Ga$_{3}$AlN$_{4}$ in Cm, #8, Al-site Zn ($\mathrm{Zn_{Al}}$) by r2SCAN, against HSE06's band edges -> defect's acceptor level, above the valence-band top 0.72 eV, defect's deepest level, from the nearer band edge 0.72 eV
Cu2Ga2TeSe3 in C2 by r²SCAN -> magnetic moment 0.00 μB per atom
Sr$_{3}$MnN$_{3}$ in P6$_{3}$/m, #176, (20$\bar{2}$1)-oriented surface by r²SCAN -> work function 2.19 eV
Mg$_{7}$MnMo$_{16}$O$_{32}$ in I$\bar{4}$2m, #121 by r2SCAN+U -> largest atomic moment 4.11 μB, magnetisation 0.09 T, lead of parallel spins over the best other order -206 meV per magnetic atom
In2VTe4 in P-3m1 by r2SCAN+rVV10 (remark: the magnetic order is undecided) -> magnetic moment 0.00 μB per atom
Ba2InO3Br in P4/nmm by r²SCAN -> density 6.06 g/cm³, energy above competing phases -23 meV/atom, cohesive energy 4.82 eV/atom
Eu$_{5}$Ru$_{2}$O$_{12}$ in C2/m, #12 by r²SCAN -> density 7.30 g/cm³, energy above competing phases -6 meV/atom, cohesive energy 5.57 eV/atom
YAgO2 in R-3m by r²SCAN -> formation energy -2.48 eV per atom
ZrSiO4 in I41/amd by r²SCAN -> mean surface energy of the equilibrium shape 1.31 J/m², share of the equilibrium shape on its main form of face 54 %, flatness of the equilibrium shape 1, elongation of the equilibrium shape 1.44, sphericity of the equilibrium shape 0.89, formation energy of a 5 nm particle -3.301 eV per atom
NiSb$_{7}$As$_{24}$Te$_{48}$ in P1, #1 by r2SCAN+rVV10 -> largest atomic moment 0.74 μB, magnetisation 0.00 T, lead of parallel spins over the best other order -1 meV per magnetic atom
Zn$_{4}$ThTi$_{5}$O$_{16}$ in Cm, #8 by r2SCANh -> volume 11.5 Å³ per atom
MgHfIr2 in Fm-3m by GGA-PBEsol -> density 15.44 g/cm³, energy above competing phases -82 meV/atom, states at Fermi level 0.07 per eV per atom